Simulation summary

## Ba3 Cu1 O9 Ru2 (Cmcm)
DFT-r2SCAN results
lead of the best altermagnetic order over the best other: -28.6 meV per magnetic atom

## Cr1 O6 Y2 Zr1 (P2_1/c)
DFT-r2SCAN results
lead of the best altermagnetic order over the best other: -5.5 meV per magnetic atom

## In2 Ir1 O6 (P4_2/mnm)
DFT-r2SCAN results
lead of the best altermagnetic order over the best other: -30.2 meV per magnetic atom

## Fe1 Ge1 O5 V1 (C2/c)
r2SCAN+U results
lead of the best altermagnetic order over the best other: -1.0 meV per magnetic atom

## Ni2 O4 Pt1 (Pbam)
r2SCAN+U results
lead of the best altermagnetic order over the best other: -0.8 meV per magnetic atom

## Mn4Ni3Cu8Au (P4mm)
DFT-r2SCAN results
lead of the best altermagnetic order over the best other: -20.6 meV per magnetic atom

## O4 Ti3 (P4_2/mnm)
r2SCAN+U results
lead of the best altermagnetic order over the best other: -47.3 meV per magnetic atom

## Br2 F1 Mo1 (C2/c)
r2SCAN+U+rVV10 results
lead of the best altermagnetic order over the best other: -14.9 meV per magnetic atom

## BiRuO3F (Cc)
DFT-r2SCAN results
lead of the best altermagnetic order over the best other: -44.7 meV per magnetic atom

## Cu1 O3 Ti1 (Cc)
r2SCAN+U results
lead of the best altermagnetic order over the best other: -11.9 meV per magnetic atom

## MnFeO(PO4) (C2/c)
r2SCAN+U results
lead of the best altermagnetic order over the best other: -4.8 meV per magnetic atom

## GdCu2O4 (C2/c)
r2SCAN+U results
lead of the best altermagnetic order over the best other: -0.4 meV per magnetic atom